formula & symmetry & system & functional & result \\
\hline
ordered InP$_{0.6}$As$_{0.4}$ & R3m, No. 160 & - & DFT-r2SCAN & directional harmonic mean hole mass ⟨1/m$_h$*⟩⁻¹ 0.117 m_0 \\
Li$_2$SbPO$_6$ & R$\bar{3}$, No. 148 & - & DFT (LDA) & directional harmonic mean hole mass ⟨1/m$_h$*⟩⁻¹ 2.106 m_0 \\
ordered Hg$_{0.5}$Zn$_{0.5}$S & P3m1, No. 156 & - & PBE+D3(BJ) & directional harmonic mean hole mass ⟨1/m$_h$*⟩⁻¹ 0.233 m_0; Hill shear modulus 17.70 GPa; E$_{VRH}$ 48.63 GPa; elastic stiffness coefficient c$_{11}$ 79.78 GPa; elastic stiffness coefficient c$_{12}$ 51.83 GPa \\
2H-aluminium nitride & - & at a pressure of 6 GPa & PBE+D3(BJ) & directional harmonic mean hole mass ⟨1/m$_h$*⟩⁻¹ 0.667 m_0 \\